Computed values

compound	system	method	remark	IR intensity gain per cell, expressed as a single line of equal peak height [km/mol]
SiO2 (amorphous, surface OH: 4.1 nm⁻²)	gain peak (mostly the antisymmetric Si-O stretch of O bonded to two Si) in the infrared difference spectrum (after less before, reacting groups only, field normal to the surface, 20 cm-1 line width) of the step O-H* + SiH2I2 → O-SiH2I* + HI, cell area 1.5 nm²	r²SCAN+rVV10	not checked against measurements; one small patch, and a learned potential made the glass; the product may have lower forms	130